Computed values

formula  symmetry  system  theory  remark  quadrupole coupling eQVzz/h of ¹¹⁵In [MHz]  field-gradient asymmetry η  net spin on the atom (in its Voronoi cell) [electrons]  net s spin on the atom (in its PAW sphere) [electrons]  net p spin on the atom (in its PAW sphere) [electrons]  net d spin on the atom (in its PAW sphere) [electrons]
bixbyite In2O3  Ia-3  Ga on In's site next to Mg on In's site, charge 0, spin 1/2, on the In site with 6 O at a mean 2.18 Å and the In site with 6 O at a mean 2.19 Å, about C1 symmetry, nucleus: In with 5 O at 2.11 to 2.20 Å, 2.57 Å from the atom with the most spin  HSE06 hybrid DFT  a lower, rearranged state exists  -138  0.55  -0.004  -0.008  -0.006  0.006